Calculated properties

- Li3SbO4 (#139), (1 0 0) slab, 10.4 Å slab: PBE+D3(BJ) (remark: doubtful: it includes the strain energy of another functional's geometry) surface formation energy 0.98 J m⁻²
- KFe2As2 (#139), (1 0 1) slab, 3.6 Å slab: DFT-PBE surface formation energy 0.79 J m⁻²
- TiNbN2 (#141), (0 0 1) slab, 6.4 Å slab: DFT-PBE (remark: doubtful: it includes the strain energy of another functional's geometry) surface formation energy 1.33 J m⁻²
- CoNi3 (#139), (1 0 0) slab, 3.5 Å slab: MEAM (force field) surface formation energy 1.93 J m⁻²
- SnSi2CGe2 (#119), (1 0 0) slab, 5.5 Å slab: DFT-r2SCAN (remark: doubtful: it includes the strain energy of another functional's geometry) surface formation energy 0.75 J m⁻²
- NiO (#131), (1 0 1) slab, 9.7 Å slab: PBEsol+U (remark: doubtful: it includes the strain energy of another functional's geometry) surface formation energy 1.52 J m⁻²
- Ru2IrAg (#47), (1 1 0) slab, 4.5 Å slab: PET-OMAD-S (machine-learned potential) surface formation energy 1.97 J m⁻²
- ZrGa3 (#139), (1 0 0) slab, 7.8 Å slab: DFT-PBE surface formation energy 1.45 J m⁻²
- NaNbO3 (#161), (11-20) slab, 10.8 Å slab: DFT-PBE (remark: doubtful: it includes the strain energy of another functional's geometry) surface formation energy 0.78 J m⁻²
- CaMgF4 (#65), (0 1 0) slab, 7.1 Å slab: PBE+D3 (remark: doubtful: the cell isn't fully relaxed) surface formation energy 0.62 J m⁻²
- WC-type TaN, (11-20) slab, 5.9 Å slab: revPBE (remark: doubtful: it includes the strain energy of another functional's geometry) surface formation energy 2.88 J m⁻²
- 211 MAX phase V2AlC, (10-10) slab, 5.0 Å slab: MACE-MPA-0 (machine-learned potential) surface formation energy 2.90 J m⁻²
- ScZnInO4 (R3m), (11-20) surface, 8.6 Å film: SevenNet-l3i5+D3(BJ) (machine-learned potential) surface formation energy 1.26 J m⁻²
- SnSiO4 (#113), (1 0 0) slab, 6.8 Å slab: RPBE (remark: doubtful: it includes the strain energy of another functional's geometry) surface formation energy 0.63 J m⁻²
- W2Mo3 (#69), (0 1 0) slab, 6.7 Å slab: EAM (force field) surface formation energy 2.32 J m⁻²
- Fe6AlAsN2 (#121), (1 0 0) slab, 10.4 Å slab: DFT-r2SCAN (remark: doubtful: it includes the strain energy of another functional's geometry) surface formation energy 1.43 J m⁻²
- KI (#225), (0 0 1) slab, 14.4 Å slab: DFT-PBE surface formation energy 0.08 J m⁻²; vs observed: surface energy = 0.139 J/m² ((001) face, extrapolated to 0 K, cleavage or contact angle)
- FeCo4 (C2/m), (100) surface, 10.7 Å film: DFT-PBEsol surface formation energy 2.90 J m⁻²
- Cs3HF2 (#71), (0 0 1) slab, 12.8 Å slab: DFT-PBEsol surface formation energy 0.26 J m⁻²
- Li2PtSb (#216), (1 1 0) slab, 9.0 Å slab: DFT-PBE surface formation energy 0.59 J m⁻²
- MnCo (#221), (1 1 0) slab, 9.9 Å slab: DFT (LDA) (remark: doubtful: it includes the strain energy of another functional's geometry) surface formation energy 2.92 J m⁻²
- In3Al2P5 (#160), (11-20) slab, 4.1 Å slab: PET-MAD-S 1.6 (machine-learned potential) surface formation energy 0.64 J m⁻²
- GeSiO4 (#65), (1 0 0) slab, 9.2 Å slab: rigid-ion Morse (force field) surface formation energy 2.07 J m⁻²
- W3Mo2 (#12), (1 1 0) slab, 8.4 Å slab: DFT-PBE (remark: doubtful: it includes the strain energy of another functional's geometry) surface formation energy 3.24 J m⁻²
- IrPtSi2 (#31), (1 0 0) slab, 7.1 Å slab: DFT-PBEsol surface formation energy 2.19 J m⁻²
- CdHgSeTe (#156), (11-20) slab, 6.8 Å slab: DFT-r2SCAN surface formation energy 0.19 J m⁻²
- Al2PAs (#160), (11-20) slab, 5.9 Å slab: DFT-PBE (remark: doubtful: it includes the strain energy of another functional's geometry) surface formation energy 0.84 J m⁻²
- In2NP (#156), (11-20) slab, 5.8 Å slab: DFT-PBE surface formation energy 0.54 J m⁻²
- NiIn2 (#140), (1 0 0) slab, 9.5 Å slab: DFT-PBE (remark: doubtful: it includes the strain energy of another functional's geometry) surface formation energy 0.74 J m⁻²
- Nb2Cr2CN (P4mm), (110) surface, 8.6 Å film: DFT-PBEsol surface formation energy 2.15 J m⁻²
- δ-WN (P-6m2), (11-20) surface, 8.6 Å film: SevenNet-l3i5 (machine-learned potential) surface formation energy 1.72 J m⁻²
- Ga6P3Sb2As (C2), (100) surface, 6.1 Å film: DFT-r2SCAN surface formation energy 0.67 J m⁻²